{"formula": "Sc2PBr3", "sg": "P4/mmm, no. 123", "case": "Te at the P position (Te_P), 1 in every 4 substituted", "xc": "DFT-PBEsol", "DOS within ~0.4 eV of EF [states/eV per atom]": 0.294}
{"formula": "Nb3SrC6", "sg": "R3m, no. 160", "xc": "rSCAN", "DOS within ~0.4 eV of EF [states/eV per atom]": 0.353}
{"formula": "titanium monosilicide", "sg": "Cmmm, no. 65", "case": "Zr at the Ti position (Zr_Ti), 1 in every 16 substituted", "xc": "DFT-PBE", "DOS within ~0.4 eV of EF [states/eV per atom]": 0.588}
{"formula": "Fe6CoPdNi2", "sg": "P4mm", "xc": "DFT (LDA)", "DOS within ~0.4 eV of EF [states/eV per atom]": 1.043, "spin polarisation near the Fermi level [%]": -52.72, "maximum site-projected spin moment [μB]": 2.836}
{"formula": "Nb4CN", "sg": "P21/m, no. 11", "case": "Hf at the Nb position (Hf_Nb) (next to 3 C), 12.5% Hf doping", "xc": "r2SCAN+rVV10", "DOS within ~0.4 eV of EF [states/eV per atom]": 0.386}
{"formula": "NbHfN2", "sg": "P3m1, no. 156", "case": "neutral O in an interstitial position (O_i), periodic cell with 36 atoms", "xc": "DFT-PBE", "DOS within ~0.4 eV of EF [states/eV per atom]": 0.297}
{"formula": "TiWS2Te2", "sg": "P-6m2, no. 187", "case": "Cl at the Te position (Cl_Te), 12.5% Cl doping", "xc": "PBE+D3(BJ)", "DOS within ~0.4 eV of EF [states/eV per atom]": 0.468, "spin polarisation near the Fermi level [%]": 2.98, "total spin magnetic moment of the cell [μB]": 1.01, "maximum site-projected spin moment [μB]": 0.162}
{"formula": "Ni2CeGe2", "sg": "I4/mmm, no. 139", "xc": "DFT-PBE", "DOS within ~0.4 eV of EF [states/eV per atom]": 1.550}
{"formula": "CoIr2Si6", "sg": "Immm", "xc": "r2SCAN+rVV10", "DOS within ~0.4 eV of EF [states/eV per atom]": 0.333}
{"formula": "ω-tungsten diboride", "case": "C at the B position (C_B) (site 3 of 3), 1 in every 32 substituted", "xc": "DFT-r2SCAN", "DOS within ~0.4 eV of EF [states/eV per atom]": 0.269}
{"formula": "ZrHfAl4C5", "sg": "Cm, no. 8", "case": "Cl at the C position (Cl_C) (site 5 of 5), 1 in every 15 substituted", "xc": "DFT-r2SCAN", "DOS within ~0.4 eV of EF [states/eV per atom]": 0.101}
{"formula": "Au3Pt5", "sg": "I4/mmm, no. 139", "xc": "DFT-PBE", "DOS within ~0.4 eV of EF [states/eV per atom]": 0.908, "largest normal-mode wavenumber at the simulation cell's Brillouin-zone center [cm⁻¹]": 175.2}
{"formula": "WTaS2Se2", "sg": "P3m1, no. 156", "xc": "PBE+D3(BJ)", "remark": "doubtful", "DOS within ~0.4 eV of EF [states/eV per atom]": 0.355}
{"formula": "Ni3CoSi8", "sg": "Pmmm, no. 47", "case": "Cu at the Ni position (Cu_Ni) (site 2 of 2), 1 in every 6 substituted", "xc": "LAK", "DOS within ~0.4 eV of EF [states/eV per atom]": 0.219}
{"formula": "δ3-molybdenum mononitride", "case": "O at the N position (O_N) (site 2 of 2), 12.5% O doping", "xc": "DFT (LDA)", "DOS within ~0.4 eV of EF [states/eV per atom]": 0.375}
{"formula": "NaPb3", "sg": "Pm-3m", "case": "In substituting for Pb, 4.17% In", "xc": "DFT-PBEsol", "DOS within ~0.4 eV of EF [states/eV per atom]": 0.423}
{"formula": "FeLiSSe", "sg": "P3m1, no. 156", "xc": "DFT-r2SCAN", "DOS within ~0.4 eV of EF [states/eV per atom]": 0.595}
{"formula": "V2ZrH4", "sg": "I41/a, no. 88", "xc": "optB86b-vdW", "DOS within ~0.4 eV of EF [states/eV per atom]": 0.507}
{"formula": "copper aluminium diselenide", "sg": "Amm2, no. 38", "case": "Si at the Al position (Si_Al), 1 in every 9 substituted", "xc": "rev-vdW-DF2", "DOS within ~0.4 eV of EF [states/eV per atom]": 0.216}
{"formula": "AgYMg", "sg": "P31m, no. 157", "case": "Zr at the Y position (Zr_Y), 1 in every 9 substituted", "xc": "DFT-PBEsol", "DOS within ~0.4 eV of EF [states/eV per atom]": 0.859}
{"formula": "MoSiC2", "sg": "P63mc, no. 186", "xc": "WC", "DOS within ~0.4 eV of EF [states/eV per atom]": 0.433}
{"formula": "NbTi3O8", "sg": "Cmmm", "case": "neutral H interstitial, 24-atom cell", "xc": "rSCAN", "DOS within ~0.4 eV of EF [states/eV per atom]": 0.384}
{"formula": "Si4GeC3", "sg": "P-43m, no. 215", "case": "neutral C on the Ge site (C_Ge), periodic cell with 32 atoms", "xc": "DFT-PBE", "DOS within ~0.4 eV of EF [states/eV per atom]": 0.074}
{"formula": "Si2GeSn", "sg": "P3m1, no. 156", "case": "Bi at the Sn position (Bi_Sn), 1 in every 9 substituted", "xc": "DFT-PBE", "DOS within ~0.4 eV of EF [states/eV per atom]": 0.149}